First-principles data

Task: estimate the PBEsol result for Ga$_{2}$Sr$_{3}$S$_{6}$ (space group I4/mmm).
Answer: K$_{0}$ 57 GPa